Computed values

Formula; Case; Method; Remark; Result
otherwise H-covered Si(110); band of the Si-H stretch of SiH bonded to Si (one mode per cell) at the reacting site after the step SiH2CH3* → SiH* + CH4(g) (at two bonded surface atoms (Si-SiH2CH3 and Si-H)), 1.3 nm² cell; GGA-PBEsol; the product may have lower forms; mean bond distance of the stretching bonds 1.543 Å
α-cristobalite SiO2(101) with 4.9 single silanols per nm²; "band of the Si-O stretch of OH bonded to Si (mixed with the motion of the slab's own bonds; bend of OH bonded to Si; the higher in wavenumber of 2 such; one mode per cell) at the reacting site after the step O-H* + HfCl4 → O-HfCl3* + HCl, 1.6 nm² cell"; r2SCAN+rVV10; the product may have lower forms; "mean bond distance of the stretching bonds 1.619 Å; Cartesian harmonic force constant k coupling the two atoms along their bond 27.7 eV/Å²; portion of the band attributable to the stated motion 48 %"
β-Si3N4(10-10) with 4.5 NH2 and 4.5 NH per nm²; band of the antisymmetric N-H stretch of hydrogen-bonded NH2 bonded to Si (6 modes per cell), 1.3 nm² cell; GGA-PBEsol; -; mean bond distance of the stretching bonds 1.027 Å
hydroxyl-terminated monoclinic HfO2(-111) with 2.3 terminal and 2.3 bridged OH per nm²; "band of the antisymmetric Hf-O stretch of O bonded to three Hf (mixed with the skeletal bend at Hf bonded to seven O; antisymmetric Hf-O stretch of O bonded to two Hf; one mode per cell) at the reacting site after the step (O)2HfCl2* + H2O → (O)2HfCl(OH)* + HCl (earlier: HfCl4 binds at O-H and loses Cl as HCl, then the grafted group loses Cl as HCl to another O-H), 1.3 nm² cell"; GGA-PBEsol; the product may have lower forms; mean bond distance of the stretching bonds 1.957 Å
OH/H-terminated Ge(100)-(2×1) (one of each per dimer, all OH on the same side of the dimer row); band of the O-H stretch of OH bonded to Ge and Hf (one mode per cell) at the reacting site after the step O-H* + HfCl4 → O-HfCl3* + HCl, 1.3 nm² cell; GGA-PBEsol; the product may have lower forms; mean bond distance of the stretching bonds 0.987 Å